| Crystal | Space group | Case | Theory | Remark | me* [m_0] |
|---|---|---|---|---|---|
| ordered Mg0.25Zn0.75SiN2 | P1 | - | PBE | - | 0.34 |
| InP3O9 | Cc | - | PBE | - | 0.62 |
| Si3GeS4Se4 | P1 | - | LDA | - | 0.64 |
| CrBr3 | R-3 | sheet, 2 layers | LDA | doubtful | 5.01 |